First-principles data

Formula, Space group, Case, Functional, Result
InGa2PSbAs, P1, -, rSCAN, calculated band gap 0.58 eV
ZnAl6, R-3m, "Si on the Al site (Si_Al) (site 1 of 3), 1 of 24 replaced", LDA, density of states within about 0.4 eV of the Fermi level 0.359 states/eV per atom
PbGe2SiO8, C2, "N on the O site (N_O) (site 4 of 4), 6.25% N-doped", HSE06@PBE, calculated gap between filled and empty levels 2.852 eV; net spin moment of the cell 1 μB; largest spin moment on one atom 0.339 μB
ordered Ba0.8Sr0.2, I4/m, "(100) facet, 10.8 Å thick film", PBEsol, work function 2.36 eV